Calculated properties

initially bare amorphous Al2O3, after replacing 9.9 O per nm² by 2 F each, 1.11 nm² cell; r2SCAN+rVV10 (remark: a rebuilt layer, which a real surface needn't reach; one patch of a glass that a learned potential made; the slab may be too thin); mean QTAIM (Bader) atomic charge in the starting surface, surface Al subsequently bonded to 2 added F: 2.58 e; mean atoms-in-molecules (AIM) Bader charge after the modification for surface Al having 2 added F in its coordination shell: 2.61 e; starting mean length of the surviving Al–O back bonds at surface Al to which 2 added F will be bonded: 1.791 angstrom; avg. Al-O back bond length, modified surface, intact bonds, surface Al with 2 added F: 1.827 angstrom